{"compound": "splitting of chemisorbed NbF4 into adsorbed NbF3 and a fluorine adatom on Si-terminated NbSi2(10-12)", "method": "rev-vdW-DF2", "remark": "the surface itself rearranges", "Nb–F distance in the transition state, breaking bond [Å]": 3.55, "imaginary frequency of the transition state (magnitude, rigid slab) [cm⁻¹]": 106, "q_Bader(ads) at the TS [e]": -0.82, "ΔZPE‡ (forward) [eV]": -0.02}